Calculated properties

| Formula | Symmetry | observed | Functional | Result |
|---|---|---|---|---|
| tetragonal RbI | I4/mcm, no. 140 | RbI (NaCl type, Fm-3m): density = 3.55 g/cm³ | rev-vdW-DF2 | density 2.54 g/cm³ |
| hexagonal LiAgCl₂ | P6₃mc, no. 186 | - | HSE06 hybrid DFT | theoretical least direct gap 4.40 eV |
| hexagonal Pa₃RuPt₂P₃ | P-6m2, no. 187 | - | DFT (PBEsol) | theoretical band gap 0.00 eV |
| triclinic AuVF₆ | P-1, no. 2 | - | r²SCAN+U | net moment 0.00 μB/atom |